DFT results

Within rev-vdW-DF2, substitutional Nb at the Ti site 0.4 Å below the Si/Ti-terminated TiSi(210) surface (unit-cell axes b < c < a) is found to have a vertical position of Nb above the clean surface's outermost atoms of -0.46 Å, a Nb off-centering distance of 0.04 Å, a shortest Nb–Si distance of 2.50 Å, a shortest Nb–Ti distance of 2.94 Å, a net Bader charge of Nb of 0.67 e and a maximal displacement magnitude among host atoms of 0.04 Å.